DFT results

Within r2SCAN meta-GGA, a Ga atom (bonded to 4 O; 3.17 Å from the defect) at interstitial H (charge -1; as H on metal; nearest metals In at 1.9 Å, In at 2.3 Å, Ga at 3.2 Å, In at 3.2 Å and In at 3.3 Å) in reduced-density amorphous InGaZnO4 (ρ = 5.53 g cm⁻³) (remark: not checked against measurements; a learned potential made the glass; usually not the lowest form at this charge; without the cell's charged background, about 0.2 eV higher per unit of positive charge; with the core hole its sign may differ) is found to have an initial-state Ga 1s binding energy relative to the average for gallium in the defect-free film of 0.06 eV and a ΔEB(Ga 1s, initial state) with respect to the same site in the defect-free cell of -0.18 eV.